{"formula": "Gd2MgO2Se2", "sg": "P4_2/nmc, no. 137", "xc": "r²SCAN", "minimum Gd–O interatomic distance [Å]": 2.26, "minimum Mg–Se interatomic distance [Å]": 2.58}
{"formula": "Ca4Au3Si", "sg": "Pmm2", "xc": "r²SCAN", "minimum Au–Si interatomic distance [Å]": 2.69, "smallest gold–gold separation d_min [Å]": 2.85, "minimum Ca–Au interatomic distance [Å]": 3.03, "minimum Ca–Si interatomic distance [Å]": 3.07}
{"formula": "Nb2VSe6", "sg": "P-1, no. 2", "xc": "r²SCAN+rVV10", "minimum Nb–Se interatomic distance [Å]": 2.45, "minimum V–Se interatomic distance [Å]": 2.56}
{"formula": "RbCu2OsCl8", "sg": "P-1, no. 2", "xc": "r²SCAN+rVV10", "minimum Cu–Cl interatomic distance [Å]": 2.24, "minimum Os–Cl interatomic distance [Å]": 2.30, "minimum Rb–Cl interatomic distance [Å]": 3.29}
{"formula": "CsTiS2", "sg": "Ama2, no. 40", "xc": "r²SCAN+rVV10", "minimum Ti–S interatomic distance [Å]": 2.33, "minimum Cs–S interatomic distance [Å]": 3.51}
{"formula": "VPd3Pt4", "sg": "C2/m, no. 12", "xc": "r²SCAN", "minimum Pd–Pt interatomic distance [Å]": 2.69, "minimum V–Pd interatomic distance [Å]": 2.70, "minimum V–Pt interatomic distance [Å]": 2.73}
{"formula": "TiAu6In", "sg": "C2/m", "xc": "r²SCAN", "smallest gold–gold separation d_min [Å]": 2.84, "minimum Ti–Au interatomic distance [Å]": 2.86, "minimum Au–In interatomic distance [Å]": 2.91}
{"formula": "BaLa2MgO5", "sg": "Immm, no. 71", "xc": "r²SCAN", "minimum Mg–O interatomic distance [Å]": 1.94, "minimum La–O interatomic distance [Å]": 2.41, "minimum Ba–O interatomic distance [Å]": 3.01}
{"formula": "C13H12F3NO2", "sg": "P2_1, no. 4", "xc": "r²SCAN+rVV10", "minimum C–H interatomic distance [Å]": 1.08, "minimum C–O interatomic distance [Å]": 1.21, "minimum C–N interatomic distance [Å]": 1.28, "minimum C–F interatomic distance [Å]": 1.35, "smallest carbon–carbon separation d_min [Å]": 1.39}
{"formula": "MgNi3Si2", "sg": "P6/mmm", "xc": "r²SCAN", "minimum Ni–Si interatomic distance [Å]": 2.30, "minimum Mg–Si interatomic distance [Å]": 2.86}
{"formula": "C26H36Cd2N2Se6", "sg": "P-1", "xc": "r²SCAN+rVV10", "minimum H–C interatomic distance [Å]": 1.08, "smallest carbon–carbon separation d_min [Å]": 1.39, "minimum N–C interatomic distance [Å]": 1.49, "minimum C–Se interatomic distance [Å]": 1.91, "minimum Cd–Se interatomic distance [Å]": 2.59}
{"formula": "Ti8Ge2C3N3", "sg": "P-3m1", "xc": "r²SCAN", "minimum Ti–C interatomic distance [Å]": 2.07, "minimum Ti–N interatomic distance [Å]": 2.09, "minimum Ti–Ge interatomic distance [Å]": 2.72}
{"formula": "Eu3Co2H12", "sg": "P-3m1, no. 164", "xc": "r²SCAN", "minimum Co–H interatomic distance [Å]": 1.54, "minimum Eu–H interatomic distance [Å]": 2.43}
{"formula": "Hf2SiAs3", "sg": "P-4m2", "xc": "r²SCAN", "minimum Si–As interatomic distance [Å]": 2.58, "minimum Hf–As interatomic distance [Å]": 2.76}
{"formula": "CaY3Te4", "sg": "Cmmm", "xc": "r²SCAN+rVV10", "minimum Y–Te interatomic distance [Å]": 3.08, "minimum Ca–Te interatomic distance [Å]": 3.09}
{"formula": "LiSc(CO3)2", "sg": "R-3", "xc": "r²SCAN", "minimum C–O interatomic distance [Å]": 1.28, "minimum Sc–O interatomic distance [Å]": 2.11, "minimum Li–O interatomic distance [Å]": 2.19}